When trigonal As$_2$K$_2$S$_6$Sn (P$\bar{3}$, #147) is calculated with r2SCAN, the ρ is 3.15 g/cm³, the energy above the lowest-energy combination of other phases is -25 meV/atom and the cohesive energy is 3.31 eV per atom. Measurements on As2K2S6Sn (phase not stated) find a density of 3.18 g/cm³ (calculated from X-ray cell).
We ran r2SCAN on cubic AgLaO$_6$Ti$_2$ (Fm$\bar{3}$m, #225) and found that its ρ is 6.22 g/cm³, its energy above the lowest-energy combination of other phases is 64 meV/atom and its cohesive energy is 6.28 eV per atom.
When monoclinic potassium peroxide (K$_2$O$_2$) (C2/m, #12) is calculated with r2SCAN+rVV10, the ρ is 2.48 g/cm³, the energy above the lowest-energy combination of other phases is -71 meV/atom and the cohesive energy is 3.11 eV per atom. Experimentally, K2O2 (Cmce) has a density of 2.4 g/cm³.
We ran r2SCAN on orthorhombic PbSrTl$_5$Tm (Immm, #71) and found that its ρ is 10.98 g/cm³, its energy above the lowest-energy combination of other phases is 49 meV/atom and its total density of states (TDOS) at E$_F$ is 0.56 per eV per atom.
We ran r2SCAN+rVV10 on monoclinic InLi$_4$NaO$_4$ (P2/m, #10) and found that its ρ is 4.01 g/cm³, its energy above the lowest-energy combination of other phases is 30 meV/atom and its cohesive energy is 4.11 eV per atom.
When monoclinic BiClI$_2$ (C2/m, #12) is calculated with r2SCAN, the ρ is 4.95 g/cm³, the energy above the lowest-energy combination of other phases is 25 meV/atom and the cohesive energy is 2.24 eV per atom.
When LaRhSi2 (Cmcm) is calculated with r2SCAN+rVV10, the ρ is 6.45 g/cm³, the energy above the lowest-energy combination of other phases is 6 meV/atom, the cohesive energy is 5.92 eV per atom and the total density of states (TDOS) at E$_F$ is 0.47 per eV per atom.
We ran r2SCAN on monoclinic Br$_6$KV (C2/c, #15) and found that its ρ is 3.95 g/cm³, its energy above the lowest-energy combination of other phases is 60 meV/atom and its cohesive energy is 2.75 eV per atom.
We ran r2SCAN on orthorhombic hafnium monoboride (HfB) (Cmcm, #63) and found that its ρ is 12.17 g/cm³, its energy above the lowest-energy combination of other phases is 26 meV/atom and its total density of states (TDOS) at E$_F$ is 0.39 per eV per atom. In the lab, HfB (phase not stated) shows a density of 12.405 g/cm³ (X-ray density).
When CuAlO2 (Fd-3m) is calculated with r2SCAN, the ρ is 5.61 g/cm³, the energy above the lowest-energy combination of other phases is 402 meV/atom and the cohesive energy is 5.18 eV per atom. Experiment gives CuAlO2 (delafossite, R-3m) a density of 5.06 g/cm³.
When KAu5 (P6/mmm) is calculated with r2SCAN, the ρ is 13.25 g/cm³, the cohesive energy is 3.24 eV per atom and the total density of states (TDOS) at E$_F$ is 0.22 per eV per atom.
When Cs2PdF5 (P4/mmm) is calculated with r2SCAN, the ρ is 4.41 g/cm³, the energy above the lowest-energy combination of other phases is 5 meV/atom, the cohesive energy is 3.60 eV per atom and the total density of states (TDOS) at E$_F$ is 0.07 per eV per atom.